Zr6GaBi2 [P-62m]
functional: r²SCAN
phonon energy below which half of the resistivity at 77 K lies: 14 meV

AlLaSi₂ [P3̄m1]
functional: r²SCAN
phonon energy below which half of the resistivity at 77 K lies: 14 meV

BiAu₂ [Fd3̄m]
functional: r²SCAN
phonon energy below which half of the resistivity at 77 K lies: 3.5 meV

TiAu₃Te₄ [P4̄3m]
functional: r²SCAN
phonon energy below which half of the resistivity at 77 K lies: 5.2 meV

AlHfIr₂ [I4/mmm]
functional: r²SCAN
phonon energy below which half of the resistivity at 77 K lies: 8.1 meV

HgPt₅P [P4/mmm]
functional: PBEsol with spin–orbit coupling
phonon energy below which half of the resistivity at 77 K lies: 9.4 meV

Ni₄YAs₂ [P4₂/mnm]
functional: r²SCAN
phonon energy below which half of the resistivity at 77 K lies: 16 meV

alpha-Rh₂As
functional: r²SCAN
phonon energy below which half of the resistivity at 77 K lies: 15 meV

Pd5Cu4 [I4/mmm]
functional: r²SCAN
phonon energy below which half of the resistivity at 77 K lies: 13 meV

L12 Rh₃Ta [Pm3̄m]
functional: r²SCAN
phonon energy below which half of the resistivity at 77 K lies: 20 meV

InPtSc [P6̄2m]
functional: r²SCAN
phonon energy below which half of the resistivity at 77 K lies: 7.6 meV

Zn₃PdBa₄ [Pmm2]
functional: r²SCAN
phonon energy below which half of the resistivity at 77 K lies: 5.5 meV